Computed values

## half-Heusler DyNiBi, at T = 600 K
r²SCAN results
phonon thermal conductivity: 4.9 W/m·K
κ$_{lat}$ without phonon-isotope scattering: 4.9 W/m·K
κ$_L$ at 100 nm grain size: 3.8 W/m·K
thermal diffusivity α (lattice only): 2.6 mm²/s
constant-volume heat capacity: 1.86 MJ/(m³ K)
heat-capacity-weighted anharmonic linewidth (% of frequency): 1.9

## Ni$_2$GeSi (P2$_1$/m)
r²SCAN results
Ni root mean square displacement (1D RMSD) at 0 K: 0.041 Å
Ge root mean square displacement (1D RMSD) at 0 K: 0.039 Å
Si root mean square displacement (1D RMSD) at 0 K: 0.047 Å

## K4HgSb2 (R-3m), at 300 K
r2SCAN+rVV10 results
lattice thermal conductivity κ$_L$ in the a direction: 0.90 W/m·K
lattice thermal conductivity along [010]: 0.90 W/m·K
c-axis phonon thermal conductivity k$_{ph}$: 0.90 W/m·K

## GaTaO$_4$ (gallium tantalate) (I4$_1$md)
r²SCAN results
ε$_s$: 35.9

## spinel cadmium indate, at T = 600 K
r²SCAN results
median phonon mean free path for heat conduction: 75 nm
median v$_g$ of heat-carrying phonons: 2.5 km/s
median relaxation time of heat-carrying phonons: 22 ps

## 6H-Ba$_3$Cr$_2$MoO$_9$
r2SCAN+U results
Ba root mean square displacement (1D RMSD) at 298 K: 0.075 Å
Cr root mean square displacement (1D RMSD) at 298 K: 0.057 Å
Mo root mean square displacement (1D RMSD) at 298 K: 0.052 Å
O root mean square displacement (1D RMSD) at 298 K: 0.077 Å

## HgSnS (P2$_1$/m), free carriers (electrons)
r2SCAN + spin-orbit coupling results
remark: The undoped crystal's own electrons and holes change the coefficient by 10 μV/K or more up to 10²⁰ per cm³ at 300 K, up to 10²⁰ at 600 K and up to 10²⁰ at 900 K, and the second set's often at heavier doping and lower temperature too. Those values, of which some even have their sign reversed, hang on the overlap, and on giving electrons and holes the same relaxation time. r2SCAN can close a real gap. HSE06 gives these bands no gap
thermopower at room temperature for a doping level of 1e+18 cm⁻³: 49 μV K⁻¹
thermopower at room temperature for a doping level of 1e+19 cm⁻³: 45 μV K⁻¹
thermopower at room temperature for a doping level of 1e+20 cm⁻³: -17 μV K⁻¹
thermopower at room temperature for a doping level of 1e+21 cm⁻³: -38 μV K⁻¹

## Ba2SrIn2As4 (C2/m), electrons
r2SCAN + spin-orbit coupling results
remark: The undoped crystal's own electrons and holes change the coefficient by 10 μV/K or more up to 10¹⁸ per cm³ at 600 K and up to 10¹⁹ at 900 K, and the second set's often at heavier doping and lower temperature too. Those values hang on the gap, and on giving electrons and holes the same relaxation time. r2SCAN usually makes a gap too narrow. HSE06 gives these bands a gap of 0.73 eV
max. power factor/τ (T = 300 K): 9.5 ×10¹⁰ W/(m K² s)
max. power factor/τ (T = 600 K): 24 ×10¹⁰ W/(m K² s)
max. power factor/τ (T = 900 K): 35 ×10¹⁰ W/(m K² s)

## TaRu (P4/mmm)
r²SCAN results
dω_max/dP: 1.6 cm-1/GPa
Grueneisen coefficient of the highest-lying vibrational mode: 2.90
lowest mode gamma of vibrations at 50 cm-1 or higher: 2.9
B$_0$: 270 GPa

## WMo$_3$S$_8$ (P-6m2)
r2SCAN+rVV10 and r2SCAN results
C$_{11}$: 239 GPa
C$_{12}$: 60.7 GPa
C$_{13}$: 10.3 GPa
C$_{33}$: 48.8 GPa
C$_{44}$: 15.6 GPa

## filled skutterudite BaRu$_4$P$_{12}$
r²SCAN results
T$_c$ (μ* = 0.10): 0.00 K
T$_c$ (μ* = 0.16): 0.00 K

## MgHg$_2$Cd$_2$Te$_5$ (I-4m2)
r2SCAN+rVV10 results
distance to the convex hull: 4 meV per atom
cohesive energy per atom: 2.32 eV/atom
ρ: 6.22 g cm⁻³
formation energy E$_f$ calculated with spin–orbit coupling (SOC): -0.475 eV/atom